Calculated properties

| Formula | Symmetry | System | Theory | Remark | εs |
|---|---|---|---|---|---|
| LaLuS2F2 | C2/m, monoclinic | - | PBEsol | - | 27.5 |
| Cs4BeAs2 | R-3m | - | PBEsol | doubtful | 9.3 |
| B2CSe | I-42d, tetragonal | under 5 GPa pressure | PBEsol | doubtful | 10.3 |
| Ga2AlP2As | Cm | +1.6% uniaxial strain along [100] | PBEsol | doubtful | 12.8 |
| KNaSn2Cl6 | R3, rhombohedral | - | PBEsol | - | 17.9 |
| 3R-YCuO2 | - | +2% biaxial strain parallel to (11-20), zero out-of-plane strain | PBEsol | - | 12.1 |
| CsTiO6Br | P312, trigonal | keeping the CsTiO6I lattice | r2SCAN | - | 12.5 |
| YN | P63/mmc | - | PBEsol | doubtful | 68.6 |
| YScAl2O6 | R-3, rhombohedral | - | r2SCAN | - | 15.2 |
| NaYIn2Br6 | R3, rhombohedral | applied [0001]–[11-20] shear of +1.8% | PBEsol | - | 12.4 |
| YTiNO2 | I212121 | - | r²SCAN+D3(BJ) | - | 111.2 |
| Rb2Na2ZrS3Se | P1, triclinic | - | r2SCAN | - | 5.9 |
| pyrite-type GeN2 | Pa-3, cubic | (001)-plane biaxial strain: +0.5% | r²SCAN+D3(BJ) | - | 14.7 |
| Ba2SnPb3O6 | P1, triclinic | - | r2SCAN | - | 16.0 |
| Mg5S4Te | I-4m2, tetragonal | (001)-plane biaxial strain: -2% | SG4 | - | 7.1 |
| BaAlGaSe4 | Ama2, orthorhombic | uniaxially strained by +1.5% along [001] | PBEsol | - | 9.5 |